First-principles data

BEEF-vdW on rescaled rev-vdW-DF2 geometries gives outward diffusion of C at the Al/Sc-terminated Al3Sc(111) surface (1.1 C atoms/nm², from its most stable site up to 2.15 Å deep to that on the surface) (remark: not checked against measurements) an overall energy barrier without zero-point correction of 1.15 eV.
CCSD(T) with measured sublimation enthalpies and rev-vdW-DF2's formation energy of the solid gives the reaction MoBr4(g) + 4 SiH3N(CH3)2(g) → MoSi2(s) + 4 HN(CH3)2(g) + 2 SiBr2(g) + 4 H2(g) a ΔH_rxn(298 K) of -0.77 eV.